According to r2SCAN+rVV10, the reaction AsH3(g) + Cl* → AsH2* + HCl(g) (exchange with a surface group; the two bonds swap partners) at a surface Ge atom next to Si on chlorine-covered Si(001) with a (2×1) reconstruction (computational cell spanning 2.36 nm^2) (remark: not checked against measurements) has an E_ads before reaction (negative = bound) of -0.15 eV, a ΔE_rxn (separated reactants → separated products) of -0.02 eV and a reaction energy from isolated reactants to adsorbed products (before desorption) of 0.15 eV.
At the r2SCAN+rVV10 level, the etch step (*O)3Si(OH) + HF(g) → (*O)2SiF(OH) + *OH (HF breaking the Si-O back bond) on amorphous SiO₂ terminated with free OH groups at 1.4 per nm² (four-coordinate Si site, Si-O = 1.62/1.63/1.65/1.66 Å in the initial state, 1.66 Å bond dissociates, 1.45 nm² periodic cell) (remark: not checked against measurements; one patch of a glass that a learned potential made; one site of one small amorphous model; the surface is metastable, as it has a lower form) shows an E_ads of the reactant (negative if bound) of -0.43 eV, a reaction energy ΔE_r (product relative to isolated reactants) of -2.02 eV and an energy of reaction from isolated reactants to product at the most favorable site sampled of -2.13 eV.
At the rev-vdW-DF2//r2SCAN+rVV10 level, the etch step F2(g) → F (on a further Si) + F (on the site's neighbour Si and the site's own Si), with the surface's Si-Si (the named bond) parted (the first reaction of F2 near the Si-Si back bond of (*Ge)(*Si)(*SiF)SiF; Ge in place of one of the site's Si neighbours) on fluorine-passivated Si(100)-2×1 surface with one fluorine atom on each dimer atom (lateral cell size: 1.18 nm²) (remark: not checked against measurements) shows an E_ads of the reactant (negative if bound) of -0.19 eV and a reaction energy ΔE_r (product relative to isolated reactants) of -5.59 eV.